Calculated properties

Within r2SCAN, rhombohedral V4Cr (R-3m, #166) is found to have a volume of 13 A^3/atom.

monoclinic Fe2Co3Ni4 (C2/m, #12) was studied in r²SCAN+rVV10, where its volume equals 11 A^3/atom.